Computed values

PET-OMAD-S (machine-learned potential) predicts that Y₃Au₅ (space group P6̄2m) has a formation energy of -0.8 eV per atom.
HSE06+D3(BJ) gives a 2D sheet of VSnPtS₆ (space group Cm) (1 layer) (remark: doubtful: it includes the strain energy of another functional's geometry) a formation energy of -0.5 eV per atom.
DFT (PBEsol) gives Pb substituting for Si in CaAl2Si2 (space group P63/mmc) (1 in 12) a near-Fermi-level density of states (DOS, window half-width ≈ 0.4 eV) of 0.224 states/eV per atom.
DFT (PBEsol) predicts that the (110) surface of MgTi2Nb (space group P4/mmm) (11.7 Å film) has a surface energy σ of 1.8 J/m^2.
HSE06 hybrid DFT predicts that Cd2Zn4S5Se (space group Cm) has an a-axis lattice constant of 14.79 angstrom, a b lattice parameter of 3.954 angstrom and a cell length c of 9.485 angstrom.
r2SCAN meta-GGA gives the (110) surface plane of YSc₂Al (space group P4mm) (9.4 Å film) a surface energy σ of 1.1 J/m^2.
HSEsol predicts that SrMg6Zn4 (space group P-6m2) has an atomic volume of 21 A^3/atom.
PET-OMat-S (machine-learned potential) gives SrCaPd₂CuGe₃ (space group P1) a bulk elastic modulus of 66 GPa.